{"formula": "NaCl-type LaP", "case": "under an applied pressure of 2 GPa", "xc": "PBE+rVV10L", "remark": "doubtful", "electronic density of states near the Fermi level (within about 0.2 eV) [states/eV per atom]": 0.106}
{"formula": "AgIn3", "sg": "#164", "xc": "r2SCAN", "electronic density of states near the Fermi level (within about 0.2 eV) [states/eV per atom]": 0.430, "mean carrier speed at the Fermi energy [10⁵ m/s]": 10.92}
{"formula": "AlN2V", "sg": "#115", "xc": "PBEsol", "electronic density of states near the Fermi level (within about 0.2 eV) [states/eV per atom]": 0.662, "mean carrier speed at the Fermi energy [10⁵ m/s]": 1.872, "spin polarization near the Fermi level [%]": 46.31, "shear modulus (VRH average) [GPa]": 61.17, "modulus of elasticity (Hill average) [GPa]": 164.6, "elastic stiffness c11 [GPa]": 250.0}
{"formula": "AlAsIn2N2", "sg": "#119", "xc": "r2SCAN", "electronic density of states near the Fermi level (within about 0.2 eV) [states/eV per atom]": 0.091}
{"formula": "Al2Ge2Sr", "sg": "#164", "xc": "PBEsol", "electronic density of states near the Fermi level (within about 0.2 eV) [states/eV per atom]": 0.123, "directionally averaged bare plasma frequency [eV]": 1.710, "intraband plasma frequency ωp (E ∥ c) [eV]": 1.084, "⟨ρλ⟩ (orientational average) [10⁻¹⁶ Ω m²]": 85.11, "basal-plane ρλ [10⁻¹⁶ Ω m²]": 67.50, "(ρλ)_c [10⁻¹⁶ Ω m²]": 177.9}
{"formula": "LaRu2", "sg": "#191", "xc": "r2SCAN+SOC", "electronic density of states near the Fermi level (within about 0.2 eV) [states/eV per atom]": 0.990, "mean carrier speed at the Fermi energy [10⁵ m/s]": 3.421}
{"formula": "CuMo2Ru", "sg": "#99", "case": "with the lattice vectors of Ti2RuCu", "xc": "r2SCAN", "electronic density of states near the Fermi level (within about 0.2 eV) [states/eV per atom]": 0.978, "mean carrier speed at the Fermi energy [10⁵ m/s]": 2.609, "directionally averaged bare plasma frequency [eV]": 4.159, "in-plane Drude plasma frequency [eV]": 4.171, "intraband plasma frequency ωp (E ∥ c) [eV]": 4.136, "⟨ρλ⟩ (orientational average) [10⁻¹⁶ Ω m²]": 9.734}
{"formula": "tetragonal C2La", "case": "+2% (001) biaxial strain", "xc": "rev-vdW-DF2", "electronic density of states near the Fermi level (within about 0.2 eV) [states/eV per atom]": 0.349, "mean carrier speed at the Fermi energy [10⁵ m/s]": 7.120}
{"formula": "Al2RhTa", "sg": "#123", "xc": "RPBE", "electronic density of states near the Fermi level (within about 0.2 eV) [states/eV per atom]": 0.536, "mean carrier speed at the Fermi energy [10⁵ m/s]": 4.869}
{"formula": "AgPt", "sg": "#164", "case": "with the lattice vectors of AgAl", "xc": "LDA", "electronic density of states near the Fermi level (within about 0.2 eV) [states/eV per atom]": 0.834}
{"formula": "B2 GaNi", "xc": "PBE", "electronic density of states near the Fermi level (within about 0.2 eV) [states/eV per atom]": 0.450, "mean carrier speed at the Fermi energy [10⁵ m/s]": 7.063, "shear modulus (VRH average) [GPa]": 41.10, "modulus of elasticity (Hill average) [GPa]": 113.1, "elastic stiffness c11 [GPa]": 170.9, "elastic stiffness c12 [GPa]": 141.8}
{"formula": "ordered Nb0.5Ta0.5C", "sg": "#166", "xc": "LAK", "electronic density of states near the Fermi level (within about 0.2 eV) [states/eV per atom]": 0.319, "mean carrier speed at the Fermi energy [10⁵ m/s]": 7.969}